First-principles data

We ran PBE on a neutral Cr(Mg) center in magnesium chromite [I41/amd] (calculated in a cell of 28 atoms) and found that its net magnetic moment of the simulation cell (spin only) is 4 μ_B and its largest atomic spin magnetic moment is 3.342 μ_B. When a Cl(O) center in ilmenite-type lithium metaarsenate [R-3] (1 out of 24) is calculated with r2SCAN, the net magnetic moment of the simulation cell (spin only) is 1 μ_B and the largest atomic spin magnetic moment is 0.272 μ_B.